DFT results

* a single Zr adatom at a B step (with a triangular microfacet) of Hf(0001): r²SCAN+rVV10 (remark: the slab's magnetism may be an artefact) ΔE(terrace → step foot) -1.039 eV
* single indium adatom at a close-packed step of Ir(100): RPBE ΔE(terrace → step foot) -0.191 eV
* adsorbed Hf monomer at a type-B step (triangular microfacet) on Al(111): r²SCAN+rVV10 (remark: the adatom is metastable, as it's lower once it enters or rearranges the surface) ΔE(terrace → step foot) -1.251 eV
* isolated Mg adatom at the A step of stepped Ru(0001) (square microfacet): r²SCAN+rVV10 (remark: the program warned about an electronic state; the slab's magnetism may be an artefact) ΔE(terrace → step foot) -0.803 eV
* a single Nb adatom at a B step (with a triangular microfacet) of Pt(111): r²SCAN+rVV10 (remark: the adatom is metastable, as it's lower once it enters or rearranges the surface; the slab's magnetism may be an artefact) ΔE(terrace → step foot) -1.242 eV
* adsorbed Sn monomer at a type-B step (triangular microfacet) on Rh(111): GGA-PBEsol ΔE(terrace → step foot) -0.820 eV
* adsorbed W monomer at a type-B step (triangular microfacet) on Re(0001): RPBE ΔE(terrace → step foot) -0.770 eV
* a single Au adatom at a close-packed step of Ag(100): GGA-PBEsol ΔE(terrace → step foot) -0.278 eV